formula & space group & theory & remark & ratio of bulk to shear moduli (K/G) & longitudinal speed of sound [km/s] & shear sound velocity [km/s] & mean sound speed [km/s] & Debye temperature θ$_D$ [K] & minimal lattice thermal conductivity (k$_{min}$) [W/(m K)] \\
\hline
tetragonal InLa & P4/mmm, tetragonal & r2SCAN & metallic, and in good metals electrons carry most of the heat & 2.32 & 3.29 & 1.72 & 1.92 & 183 & 0.38 \\
triclinic AgMgS$_2$O$_8$ & P-1, triclinic & r2SCAN & - & 1.57 & 4.18 & 2.45 & 2.72 & 352 & 0.95 \\
tetragonal ZnIr$_3$Sc$_2$Si$_4$ & P-4m2, tetragonal & r2SCAN & metallic, and in good metals electrons carry most of the heat & 4.24 & 5.02 & 2.13 & 2.41 & 285 & 0.82 \\
orthorhombic RhSr$_2$Si$_3$ & Fmmm, orthorhombic & r2SCAN & metallic, and in good metals electrons carry most of the heat & 1.72 & 5.28 & 3.02 & 3.36 & 351 & 0.78 \\
Y3CuGa3Ge2 & P-62m & r2SCAN & metallic, and in good metals electrons carry most of the heat & 1.86 & 4.75 & 2.66 & 2.96 & 327 & 0.77 \\
Ni3AuSn6 & R-3m & r2SCAN & metallic, and in good metals electrons carry most of the heat & 2.30 & 4.10 & 2.15 & 2.40 & 264 & 0.64 \\
triclinic C$_6$H$_{12}$Cl$_6$N$_8$O$_2$P$_6$ & P-1, triclinic & r²SCAN+rVV10 & - & 2.14 & 3.24 & 1.74 & 1.94 & 247 & 0.68 \\
tetragonal In$_3$ScY$_2$ & P4/mmm, tetragonal & r2SCAN & metallic, and in good metals electrons carry most of the heat & 2.50 & 3.96 & 2.02 & 2.27 & 230 & 0.52 \\